{"formula": "gas-phase dissociation Ga(allyl)Me2 → Ga(allyl)Me + CH3", "xc": "CCSD(T)//ωB97X-D3(BJ)", "remark": "not checked against measurements", "bond dissociation energy at 0 K [eV]": 3.22}
{"formula": "cleavage of the MoO–H bond in gas-phase Mo(O)H", "xc": "r2SCAN-D4//ωB97X-D3(BJ)", "remark": "not checked against measurements", "bond dissociation energy at 0 K [eV]": 2.89}
{"formula": "gas-phase dissociation acnac → CH3C(O)CHC(CH3)N + CH3", "case": "parent molecule: the neutral radical of the 4-methylamino-3-penten-2-onato ligand", "xc": "ωB97M-V//ωB97X-D3(BJ)", "remark": "not checked against measurements", "bond dissociation energy at 0 K [eV]": 3.06}
{"formula": "gas-phase dissociation GeH2Ph → GeH2 + Ph", "xc": "PBE0-D3(BJ)//ωB97X-D3(BJ)", "remark": "not checked against measurements", "bond dissociation energy at 0 K [eV]": 2.70}
{"formula": "gas-phase dissociation MoCl(NCMe) → MoCl + MeCN", "case": "NCMe: acetonitrile", "xc": "PBE0-D3(BJ)//ωB97X-D3(BJ)", "remark": "not checked against measurements; a ground state's spin is unsure", "bond dissociation energy at 0 K [eV]": 1.48}
{"formula": "the gas-phase dissociation P(O)H → PO + H", "xc": "r2SCAN-D4//ωB97X-D3(BJ)", "remark": "not checked against measurements", "bond dissociation energy at 0 K [eV]": 2.69}
{"formula": "gas-phase dissociation GeCl2(PMe3) → GeCl(PMe3) + Cl", "xc": "B2GP-PLYP-D3(BJ)//ωB97X-D3(BJ)", "remark": "not checked against measurements", "bond dissociation energy at 0 K [eV]": 3.96}
{"formula": "gas-phase dissociation InCl(OiPr) → In(OiPr) + Cl", "xc": "B2GP-PLYP-D3(BJ)//ωB97X-D3(BJ)", "remark": "not checked against measurements", "bond dissociation energy at 0 K [eV]": 1.95}
{"formula": "gas-phase dissociation HfMe(NMe2) → Hf(NMe2) + CH3", "xc": "CCSD(T)//ωB97X-D3(BJ)", "remark": "not checked against measurements; the spin-orbit correction may lower a closed shell slightly too much", "bond dissociation energy at 0 K [eV]": 3.05}
{"formula": "dissociation of gaseous FeBr(CO)₃ into FeBr(CO)₂ and CO", "xc": "PBE0-D3(BJ)//ωB97X-D3(BJ)", "remark": "not checked against measurements; a ground state's spin is unsure", "bond dissociation energy at 0 K [eV]": 0.81}
{"formula": "cleavage of the InCl(NH₂)–Cl bond in gas-phase InCl₂(NH₂)", "xc": "PBE0-D3(BJ)//ωB97X-D3(BJ)", "remark": "not checked against measurements", "bond dissociation energy at 0 K [eV]": 3.78}
{"formula": "cleavage of the NF₂–Br bond in gas-phase NF₂Br", "xc": "ωB97M-V//ωB97X-D3(BJ)", "remark": "not checked against measurements", "bond dissociation energy at 0 K [eV]": 0.94}
{"formula": "cleavage of the Mn(CO)₄–Cl bond in gas-phase MnCl(CO)₄", "xc": "ωB97M-V//ωB97X-D3(BJ)", "remark": "not checked against measurements; a ground state's spin is unsure", "bond dissociation energy at 0 K [eV]": 4.04}
{"formula": "gas-phase dissociation P(tBu)Cl2 → P(tBu)Cl + Cl", "xc": "ωB97M-V//ωB97X-D3(BJ)", "remark": "not checked against measurements", "bond dissociation energy at 0 K [eV]": 3.56}
{"formula": "the gas-phase dissociation AlH3(AsH3) → AlH2(AsH3) + H", "xc": "ωB97M-V//ωB97X-D3(BJ)", "remark": "not checked against measurements", "bond dissociation energy at 0 K [eV]": 3.68}
{"formula": "cleavage of the SiOBr–Cl bond in gas-phase SiOClBr", "xc": "PBE0-D3(BJ)//ωB97X-D3(BJ)", "remark": "not checked against measurements", "bond dissociation energy at 0 K [eV]": 4.19}